{"compound": "a-Ga₂O₃–SnO₂ (80.2 mol% Ga₂O₃, 19.8 mol% SnO₂)", "method": "r2SCAN+rVV10", "remark": "a learned potential made the glass", "high-frequency dielectric constant": 3.69, "static dielectric constant (electronic + ionic)": 12.1}
{"compound": "a-SiO₂–Na₂O (86.4 mol% SiO₂, 13.6 mol% Na₂O)", "method": "r2SCAN+rVV10", "remark": "a learned potential made the glass; the cells have voids", "high-frequency dielectric constant": 2.22, "static dielectric constant (electronic + ionic)": 5.21}
{"compound": "a-Ga₂O₃–SiO₂ (73.9 mol% Ga₂O₃, 26.1 mol% SiO₂)", "method": "r2SCAN+rVV10", "remark": "a learned potential made the glass", "high-frequency dielectric constant": 3.35, "static dielectric constant (electronic + ionic)": 10.6}
{"compound": "a-Hf₀.₈₂Al₀.₁₈O₁.₅₄N₀.₂₅", "method": "r2SCAN+rVV10", "remark": "a learned potential made the glass", "high-frequency dielectric constant": 4.55, "static dielectric constant (electronic + ionic)": 20.1}
{"compound": "amorphous Si50B45K5 oxide", "method": "r2SCAN+rVV10", "remark": "a learned potential made the glass; the cells have voids", "high-frequency dielectric constant": 2.16, "static dielectric constant (electronic + ionic)": 4.02}
{"compound": "a-(HfO₂)₀.₆₉₁(SiO₂)₀.₂₇₈(Al₂O₃)₀.₀₃₁", "method": "r2SCAN+rVV10", "remark": "a learned potential made the glass", "high-frequency dielectric constant": 3.67, "static dielectric constant (electronic + ionic)": 14.5}
{"compound": "amorphous Sn80Zr14Zn6 oxide", "method": "r2SCAN+rVV10", "remark": "a learned potential made the glass", "high-frequency dielectric constant": 4.31, "static dielectric constant (electronic + ionic)": 14.9}
{"compound": "amorphous Sn39Ga22Zn22Al17 oxide", "method": "r2SCAN+rVV10", "remark": "a learned potential made the glass", "high-frequency dielectric constant": 3.81, "static dielectric constant (electronic + ionic)": 13.7}
{"compound": "a-(Ta₂O₅)₀.₅₆₂(WO₃)₀.₄₃₈", "method": "r2SCAN+rVV10", "remark": "a learned potential made the glass", "high-frequency dielectric constant": 4.03, "static dielectric constant (electronic + ionic)": 18.9}
{"compound": "a-(TiO₂)₀.₈₁(La₂O₃)₀.₁₉", "method": "r2SCAN+rVV10", "remark": "a learned potential made the glass", "high-frequency dielectric constant": 5.03, "static dielectric constant (electronic + ionic)": 29.2}
{"compound": "a-(TiO₂)₀.₅₄₆(HfO₂)₀.₃₆₁(Al₂O₃)₀.₀₉₃", "method": "r2SCAN+rVV10", "remark": "a learned potential made the glass", "high-frequency dielectric constant": 4.83, "static dielectric constant (electronic + ionic)": 23.9}
{"compound": "a-(Al₂O₃)₀.₃₈₃(BaO)₀.₃₅₅(SiO₂)₀.₂₂₇(B₂O₃)₀.₀₃₅", "method": "r2SCAN+rVV10", "remark": "a learned potential made the glass", "high-frequency dielectric constant": 2.68, "static dielectric constant (electronic + ionic)": 9.11}
{"compound": "a-ZrO₂–SiO₂–HfO₂ (41 mol% ZrO₂, 33 mol% SiO₂, 26 mol% HfO₂)", "method": "r2SCAN+rVV10", "remark": "a learned potential made the glass", "high-frequency dielectric constant": 3.70, "static dielectric constant (electronic + ionic)": 13.7}
{"compound": "a-In₁₄Si₂₉Te₃₈Se₁₉ (at.%)", "method": "r2SCAN+rVV10", "remark": "a learned potential made the glass", "high-frequency dielectric constant": 8.73, "static dielectric constant (electronic + ionic)": 14.9}
{"compound": "a-HfO₂–GeO₂ (93 mol% HfO₂, 7 mol% GeO₂)", "method": "r2SCAN+rVV10", "remark": "a learned potential made the glass", "high-frequency dielectric constant": 4.27, "static dielectric constant (electronic + ionic)": 19.5}
{"compound": "amorphous Si55K23Mg22 oxide", "method": "r2SCAN+rVV10", "remark": "a learned potential made the glass", "high-frequency dielectric constant": 2.30, "static dielectric constant (electronic + ionic)": 6.39}